At the ωB97M-V//r²SCAN+rVV10 level, the reaction La(hfac)3* + 3 H* (on O) → La vacancy holding 3 H + La(hfac)3(g) at a top La atom (originally bonded to 6 O) on clean hexagonal La2O3(0001) surface (surface area of 1.20 nm² per cell) (remark: not checked against measurements; a state may be metastable; crowded by its periodic images) shows a ΔE_des of the etch product of 5.38 eV.
At the B2GP-PLYP-D3(BJ)//ωB97X-D3(BJ) level, the gas-phase dissociation Al(iBu)3 → Al(iBu)2 + iBu (remark: not checked against measurements) shows a bond dissociation energy at 0 K of 3.34 eV.
At the rev-vdW-DF2 level, the transition state for diffusion of N into the Al-terminated RuAl(100) surface (the most weakly bound atom of an adsorbed layer of 9.8 N atoms/nm² (7 per cell), with the others left on the surface, between its most stable site up to 2.15 Å deep and that 2.15 to 4.3 Å deep) (remark: the saddle leads to a state with another adatom moved) shows a largest shift in a host atom's position caused by all nitrogen atoms in the cell of 0.99 Å and a host-lattice strain energy per cell due to all N atoms of 6.91 eV.
At the DFT (r2SCAN) level, Cr incorporated on the Zn sublattice (Cr_Zn) in zinc blende SeZn shows a m_loc(Cr), q = 0, PAW-sphere projection of 3.37 Bohr magnetons and a m_loc(Cr), q = -1, PAW-sphere projection of 3.73 Bohr magnetons.
According to r²SCAN on r²SCAN+rVV10 geometries, a freestanding (112)-oriented tetragonal HfO2 (P42/nmc) thin film with a thickness of 8 cation layers (both surfaces with 2 × (2 F in place of one O) per 36 Å² cell each, indexed to a 3.6 Å × 3.6 Å × 5.2 Å cell) (remark: not checked against measurements; it may have no barrier to the lower form; only metastable) has a surface energy (mean of both faces, relative to the crystal and free HF and H2O at 0 K) of -0.70 J/m^2, a relative energy ΔE with the bulk m-phase (P21/c) and isolated HF and H2O at 0 K as reference states of -50.1 meV per cation, a formation energy of the F-substituted slab from the clean slab and HF with loss of H2O, per O replaced by 2 F (negative if favourable) of -2.872 eV and an absolute vacuum-level difference between the two surfaces of 0.03 eV.
According to r²SCAN+rVV10, initially bare Ru(0001), after adsorbing 11.9 Br per nm² (0.76 nm² cell) (remark: a rebuilt layer, which a real surface needn't reach) has a Q_Bader (mean, before modification) of surface Ru that ends up bonded to 1 added Br of -0.06 e, a mean Bader charge of surface Ru bonded to 1 added Br, after modification of 0.14 e, an average initial length of the Ru–Ru back bonds left unbroken by the modification, for surface Ru atoms that bond to 1 added Br of 2.654 Å and a final mean length of surviving Ru–Ru back bonds at surface Ru coordinated by 1 added Br of 2.645 Å.
According to r²SCAN-D4/SMD//B3LYP-D4, the aqueous-phase reaction of HF, aided by H3O⁺, with the silicon nitride model compound Si(NHSiH3)(NH2)2-NH2 to break the Si–N bond (reactants plus 3 explicit H2O, preformed etchant complex conc. 1 M, associative mechanism) (remark: this method missed its lab check; ωB97M-V's Si-N barriers are far below those from measured etch rates) has an effective activation Gibbs energy at 25 °C (maximum rise above the lowest preceding minimum, reactants included) of 33.4 kJ mol⁻¹ and a log10(k_Eyring/s⁻¹) per bond at 25 °C with 1 mol/L pre-associated etchant of 6.9.
At the r²SCAN+rVV10 level, a Cl atom (bonded to Al; accepting an H bond from N) of intact adsorbed AlMe2Cl on Si(100)(2×1) with 0.5 ML NH2 and 0.5 ML H paired on each dimer, with NH2 confined to one side of the row (adsorption density 0.85 nm⁻²) shows a chlorine–aluminum bond length of 2.19 Å, a H···A hydrogen-bond length (accepted from N) of 2.43 Å and a height above the topmost non-hydrogen atom of the adsorbate-free surface of 1.2 Å.